Simulation summary

| compound | symmetry | method | magnetic moment per atom [μB per atom] |
|---|---|---|---|
| Bi<sub>2</sub>MgTiO<sub>6</sub> | R3, No. 146 | HSE06 | 0.00 |